Calculated properties

We ran rev-vdW-DF2 on the band of the torsion of OH bonded to Si (mixed with the C-C stretch of CH3 bonded to C; one mode per cell) at the reacting site after the step O-HfCl3* + tBuOH → O-HfCl2(OtBu)* + HCl (earlier: HfCl4 binds at O-H and loses Cl as HCl) on alpha-cristobalite SiO2 (101) surface carrying 4.9 × 10¹⁴ single silanols/cm² (A_cell = 1.6 nm²) (remark: such values missed their lab check in r2SCAN+rVV10; the product may have lower forms) and found that its harmonic frequency is 790 cm-1.